Computed values

| Crystal | Space group | Method | Remark | Energy relative to the composition-weighted average of Ga$_2$SeTe$_2$ and Ga$_2$STe$_2$ in their Cc forms [meV/atom] |
|---|---|---|---|---|
| triclinic Ga4SSeTe4 | P1 | r2SCAN+SOC | doubtful: it includes the strain energy of another functional's geometry | 0.591 |